DFT results

Within r2SCAN meta-GGA, the (0 1 -1) surface of triclinic Ge₃Si₁₃ (space group P1, triclinic) is found to have a specific surface energy of 1.40 J m⁻².
monoclinic Y₄Al₂O₉ (compare: mixture) was studied in BEEF-vdW against the same mixture relaxed again, where its ΔE vs. competing-phase mixture (BEEF-vdW) equals -12 meV atom⁻¹.
Within r2SCAN meta-GGA, the (3 1 0) surface of tetragonal Mo₄FeB₃ (space group I4/mcm, tetragonal) is found to have an electron work function of 4.38 eV.
Within r2SCAN meta-GGA, a neutral Al monovacancy in calcite-type AlBO₃ (space group R-3c, rhombohedral) is found to have a change in net magnetic moment per vacancy of 3 μB.
In experiments on CuGaSe2 (I-42d), the band gap is 1.68 eV (chalcopyrite, 300 K). chalcopyrite CuGaSe₂ was studied in HSE06 hybrid DFT, where its calculated band gap E_g equals 1.36 eV.
The (0 2 1) surface of monoclinic PdV₂O₆ (space group C2/c, monoclinic) was studied in r²SCAN+U+rVV10, where its valence band maximum below the vacuum level equals 6.67 eV.
The (1 3 1) surface of orthorhombic Ni₂As (space group Cmc2₁, orthorhombic) was studied in the study of adsorption in HSE06+D4 (starting from r²SCAN's structures), where its HSE06-D4 adsorption energy of CH₃ equals 0.04 eV.
orthorhombic MgCoNi (space group Amm2, orthorhombic) was studied in r2SCAN meta-GGA, where its mean formation energy of a set of vacancies equals 1.56 eV.
Within HSE06 hybrid DFT, MgAl(HPO4)(PO4)·2H2O (space group P21) is found to have a calculated minimum direct band gap of 7.36 eV.
Within r²SCAN+rVV10, CdZn4Te4Se (space group Imm2) is found to have a density of 5.69 g cm⁻³, an E_compound − E_competing phases of 13 meV atom⁻¹ and a cohesive energy per atom of 2.65 eV/atom.
Ba2Pb(AsO4)2 (space group R-3m) was studied in r2SCAN meta-GGA, where its ΔE_f equals -2.16 eV/atom.
Measurements on ZnS (phase not stated) find an ionisation energy of 7.5 eV (photothreshold). Within r²SCAN+rVV10, the (10-10) surface of wurtzite ZnS (space group P6₃mc, hexagonal) is found to have a valence band maximum below the vacuum level of 6.24 eV.